We ran r²SCAN on a K-for-Rb substitution in vacancy-ordered double perovskite rubidium hexabromostannate (Fm-3m) (1 in 8) and found that its lattice constant a is 10.74 Å, its mean distance from the doped site to its 12 nearest neighbours is 3.782 Å and its change in volume per atom is -0.406 %. When the BaCa2F6 (010) surface (Immm) (11.7 Å film) is calculated with PBE+D3, the computed smallest direct gap is 5.161 eV. When the zinc-blende aluminum phosphide (110) surface (7.7 Å film) is calculated with PBE, the ionization energy is 5.78 eV. When an atomically thin sheet of CdGeBr6 is calculated with PBEsol, the mean electron effective mass is 2.32 m_e. We ran BLYP on the (001) surface of C49 TiSi2 (Cmcm) (3.6 Å film) (remark: doubtful: it includes the strain energy of another functional's geometry) and found that its surface energy is 1.16 J/m2. We ran PBE+D3 on the ordered ZnS0.5Se0.5 (10-10) surface (P63mc) (3.4 Å film) and found that its electron affinity is 3.56 eV. We ran PBEsol on the Ag2CuIn (11-20) surface (P3m1) (7.4 Å film) and found that its surface energy is 0.69 J/m2. We ran r2SCAN+D3(BJ) on an atomically thin sheet of Bi3SbS2Te4 (Cm) (2 layers) and found that its mean distance to the nearest neighbour is 2.928 Å, its height between the outermost atoms is 17.49 Å and its mean spacing of the layers is 10.12 Å. We ran LDA on the neutral O vacancy (site 1 of 4) in orthorhombic LiTiPO5 (32-atom cell) and found that its largest shift of a host atom is 0.227 Å. When the 3C-silicon carbide (110) surface (6.2 Å film, hydrogen-capped) is calculated with SevenNet-0 (machine-learned potential), the surface energy relative to the bulk and H2 molecules is -0.185 J/m². We ran PW91 on the (100) surface of WRuO4 (Cmmm) (6.8 Å film) and found that its work function is 5.75 eV. We ran PBE on the wurtzite lithium bromide (10-10) surface (P63mc) (10.7 Å film) and found that its computed band gap is 4.93 eV. Measurements on bulk LiBr (NaCl structure, Fm-3m) find a band gap of 7.95 eV.